Calculated properties

| Compound | Space group | System | Functional | Result |
|---|---|---|---|---|
| trigonal Mg3 Sb2 | #164 | +3% (0001) biaxial strain, out-of-plane dimension fixed | LAK | energy difference ΔE with respect to the unstrained lattice 16.14 meV per atom; avg. in-plane stress (+ = tension) 3.009 GPa |
| La2O2Te | I4/mmm | +4.5% biaxial strain in the (001) plane | PET-OMAD-S (machine-learned potential) | energy difference ΔE with respect to the unstrained lattice 31.13 meV per atom; avg. in-plane stress (+ = tension) 3.128 GPa |
| BN | P-6m2 | -1% biaxial strain in the (0001) plane | GFN1-xTB (tight binding) | energy difference ΔE with respect to the unstrained lattice 6.399 meV per atom; avg. in-plane stress (+ = tension) -11.35 GPa |
| Cu2O | Pn-3m | +1% uniaxial strain along [001] | PBEsol | energy difference ΔE with respect to the unstrained lattice 0.107 meV per atom; σ<sub>uniaxial</sub> (tensile > 0) 0.231 GPa |
| trigonal ordered Mg<sub>0.5</sub>Zn<sub>0.5</sub>O | #156 | uniaxial ε_[0001] = +4.5%, ε<sub>⊥</sub> = 0 | PBEsol | energy difference ΔE with respect to the unstrained lattice 12.70 meV per atom; σ<sub>uniaxial</sub> (tensile > 0) 7.988 GPa |
| ZnSiN2 | R3m | +3% biaxial strain in the (11-20) plane | PBE | energy difference ΔE with respect to the unstrained lattice 19.82 meV per atom; avg. in-plane stress (+ = tension) 9.148 GPa |
| wurtzite CdS | - | (0001) plane strained biaxially by +1% | PET-OMat-S (machine-learned potential) | energy difference ΔE with respect to the unstrained lattice 1.450 meV per atom; avg. in-plane stress (+ = tension) 0.877 GPa |
| hexagonal diamond Si | - | applied [1-100]–[11-20] shear of +1.5% | WC | energy difference ΔE with respect to the unstrained lattice 0.923 meV per atom; shear stress σ<sub>s</sub> 0.963 GPa |
| tetragonal BaO2 | I4/mmm | +1.5% shear strain between [110] and [001] | PBEsol | energy difference ΔE with respect to the unstrained lattice 0.329 meV per atom; shear stress σ<sub>s</sub> 0.439 GPa |
| c-BP | - | [110] axis strained uniaxially by -1.5% | GFN1-xTB (tight binding) | energy difference ΔE with respect to the unstrained lattice 2.836 meV per atom; σ<sub>uniaxial</sub> (tensile > 0) -5.138 GPa |
| tetragonal ordered Ga<sub>0.25</sub>Al<sub>0.75</sub>N | #121 | (100) plane strained biaxially by -4.5% | PBE | energy difference ΔE with respect to the unstrained lattice 42.26 meV per atom; avg. in-plane stress (+ = tension) -14.60 GPa |
| rock-salt LaP | Fm-3m | -1.5% uniaxial strain along [001] | MACE-MPA-0 (machine-learned potential) | energy difference ΔE with respect to the unstrained lattice 2.895 meV per atom; σ<sub>uniaxial</sub> (tensile > 0) -2.272 GPa |